DFT results

SnTi₄C₂Te (space group #187); r²SCAN; N(EF) 0.47 per eV per atom
Rh₂MoV₃ (space group #65); r²SCAN; saturation magnetisation μ_0M_s 0.41 T; DOS spin polarization at EF 77 %
Bi₃PtPd₄Ba₂ (space group #115); r2SCAN+rVV10; unscreened free-carrier plasma energy ħω_p 3.91 eV; minimum Drude plasma frequency over polarization directions 2.36 eV; lowest plasmon energy 10.75 eV; localized surface plasmon resonance quality factor −ε1/ε2 at 633 nm 0.13; αs (opaque sample) 45 %; light transmittance τv of a 10 nm layer 40 %
Zr3Fe8In (space group R3m); r²SCAN; smallest iron–iron separation d_min 2.49 angstrom; Zr–Fe nearest-neighbor distance 2.90 angstrom; Fe–In nearest-neighbor distance 2.92 angstrom
Zn₃AgRh₂ (space group #65); r²SCAN; mean Bader basin volume V_Bader of Rh 16.9 Å^3; mean Bader basin volume V_Bader of Ag 16.1 Å^3; mean Bader basin volume V_Bader of Zn 11.1 Å^3
Cu₂ThSi₂ (space group #139); r²SCAN; occupation n_3p per Si atom 3.1; normalized first moment of the occupied Si 3p projected density of states about EF -3.84 eV
LiRaSb (space group P63/mmc); r2SCAN+rVV10 shifted to the HSE06 gap; calculated energy difference ΔE (absorption onset minus band gap) 0.06 eV; threshold energy for direct absorption of 10 per micrometer 2.03 eV; 589 nm absorption coefficient due to k-conserving transitions 14 per μm; ideal solar cell efficiency for a 0.5 μm thick absorber with direct absorption only 30.7 %
Sn₃TeSe₈ (space group #166); r2SCAN+rVV10; onset of interband transitions 1.10 eV; αs (opaque sample) 62 %; light transmittance τv of a 10 nm layer 42 %; width of the energy range where the principal components of Re ε differ in sign 0.00 eV; ⟨ε2^inter⟩ (800–2500 nm) 2.8
Ca2Ni4RhSb3 (space group P-4m2); r²SCAN; mean Bader basin volume V_Bader of Ca 13.6 Å^3; mean Bader basin volume V_Bader of Ni 15.5 Å^3; mean Bader basin volume V_Bader of Rh 20.6 Å^3; mean Bader basin volume V_Bader of Sb 24.9 Å^3
Fe2Co3Pt3 (space group Pmmm); r²SCAN; average Bader charge of Fe 0.74 e; average Bader charge of Co 0.33 e; average Bader charge of Pt -0.82 e
CoNiS₄ (space group #10); r2SCAN+rVV10; L* value 78; CIE a* -2; CIE b* 3; chroma C* 3
Zn₃Au₂Ca₃ (space group #63); r²SCAN; average volume per atom 22.4 A^3/atom
AlFeSc (space group #74); r²SCAN; magnetization M 0.55 μB/atom
AlNb₃P₆O₂₄ (space group #146); r²SCAN; average volume per atom 13.8 A^3/atom
Hg₃Cs₂I₈ (space group #8); r2SCAN+rVV10; elastic stiffness C11 20.6 GPa; elastic stiffness C12 8.2 GPa; elastic stiffness C13 5.0 GPa; elastic stiffness C22 19.0 GPa; elastic stiffness C23 5.0 GPa; elastic stiffness C33 15.9 GPa
Zr₄O₅N₂ (space group #1); r²SCAN; bulk modulus B0 225 GPa
In₃ZnMg₁₂ (space group #123); r²SCAN; interband ε2 at 3 eV 5.5; interband ε2 at 5 eV 0.96
Cr2Rh3Ir3 (space group Pm), 193Ir Mössbauer spectrum; r²SCAN; average isomer shift relative to Ir metal 0.82 mm/s
ZnMn₄Hf₅ (space group #123); r²SCAN; N(EF) with SOC 0.81 per eV per atom; binding energy per atom relative to free atoms (SOC included) 4.52 eV/atom
NaPr(SeO4)2 (space group P-1); r²SCAN; E_f -1.66 eV/atom
Sc11Sb3O24 (space group P1); r²SCAN; elastic stiffness C24 -2.8 GPa; elastic stiffness C25 -6.0 GPa; elastic stiffness C26 10.2 GPa; elastic stiffness C34 -4.6 GPa; elastic stiffness C35 17.8 GPa; elastic stiffness C36 -11.9 GPa
Mn₈O₂₁ (space group #2); r2SCAN+U shifted to the HSE06 gap; calculated energy difference ΔE (absorption onset minus band gap) 0.06 eV; threshold energy for direct absorption of 10 per micrometer 1.67 eV; 589 nm absorption coefficient due to k-conserving transitions 5.7 per μm; ideal solar cell efficiency for a 0.5 μm thick absorber with direct absorption only 29.7 %
RbCoRhS3 (space group P21/m); r²SCAN; energy above the convex hull 12 meV atom⁻¹; cohesive energy 4.08 eV/atom; density ρ 4.43 g/cm³
Zn₄La₃Ge₄ (space group #71); r²SCAN; reflectivity at 450 nm 50 %; reflectivity at 550 nm 49 %; reflectivity at 633 nm 49 %; reflectivity at 650 nm 49 %
RhWNb₂ (space group #123); r²SCAN; N(EF) with SOC 0.84 per eV per atom; binding energy per atom relative to free atoms (SOC included) 6.60 eV/atom
Zn₉Co₄ (space group #217); r²SCAN; magnetization M 0.49 μB/atom
CeK₂Te₃O₁₂ (space group #166); r²SCAN; splitting of the top two valence bands 0.00 eV
Be₂PtNb₂ (space group #127); r²SCAN; σ_abs/V for a small spherical nanoparticle in water at λ = 400–700 nm 11 μm²/μm³; σ_abs/V for a small spherical nanoparticle in water at λ = 700–1350 nm 4.0 μm²/μm³
Ta2S3 (space group P21/m); r²SCAN; ωp 2.31 eV; √⟨v_F²⟩ 2.77 ×10⁵ m/s; ρλ 29.7 ×10⁻¹⁶ Ω m²; smallest intraband plasma frequency 1.18 eV; largest principal value of ωp 3.22 eV; best-axis ρλ 17.1 ×10⁻¹⁶ Ω m²
Zn₃Cu₂Hf (space group #194); r²SCAN; interband ε2 at 3 eV 12; interband ε2 at 5 eV 9.9
ScNiAlN (space group P4/nmm); r²SCAN; bulk modulus B0 153 GPa
C₁₂H₂₀CoN₆O₈S₂ (space group #12); r2SCAN+rVV10 shifted to the HSE06 gap; real part of the refractive index for E ∥ b at 589 nm 1.52; refractive index at 589 nm nearly normal to the ab plane 1.71; n (λ = 589 nm, E at 10° to a) 2.17